With RPBE on rescaled PBEsol geometries, we obtain for a foreign Au atom on the (111) crystal face of Ni [Fm-3m, cubic] (non-reconstructed (557) slab, (100)-type close-packed steps, terraces 12.0 Å across, Au_ad in a terrace fcc site, line density 1/(7.3 Å) parallel to the step) a μ(Au) of 0.1 μB.
Calculations on Au migration by the vacancy mechanism in Ti2N [P42/mnm] (on Ti's site, paired with a vacancy of Ti) with DFT (r2SCAN) yield a magnetic moment of Au in the lowest-energy state of 0.0 μB, a defect-induced volume change upon relaxation, lowest-energy state of -1.1 Å^3, a minimum Au-N distance in the ground state of 2.38 Å and a minimum Au-Ti distance in the ground state of 2.70 Å.